First-principles data

According to HSE06, In₃AsP₂ (Cc) has a calculated direct gap E_g^dir of 1.07 eV and a calculated band gap with SOC of 1.01 eV.
At the r2SCAN level, ErBe₁₃ (Fm3̄c) shows a compression modulus of 115 GPa.
According to r2SCAN, Zr₂Pd₂InBi (I4̄2d) has an E_form of -0.70 eV atom⁻¹.
According to r2SCAN, Sc₂Mn₄Al₃C₃ (C2/c) has an elastic stiffness C44 of 111 GPa, an elastic stiffness C55 of 111 GPa, an elastic stiffness C66 of 121 GPa, an elastic stiffness C15 of 1.2 GPa, an elastic stiffness C25 of -1.6 GPa and an elastic stiffness C35 of -2.2 GPa.